{"formula": "Cd3Ti2O7", "sg": "Cmc21", "xc": "r2SCAN+rVV10", "volume [Å3/atom]": 11.6}
{"formula": "TlKGeSe3", "sg": "C2/m", "xc": "r2SCAN+rVV10", "DOS effective mass of electrons mde [m0]": 1.76, "hole density-of-states effective mass [m0]": 2.91, "smallest splitting between the lowest and next conduction bands near the conduction band minimum [eV]": 0.65, "lightest principal electron mass [m0]": 0.57, "electron effective mass in the heaviest direction [m0]": 2.59, "splitting between the spin-up and spin-down conduction band minima [eV]": 0.00}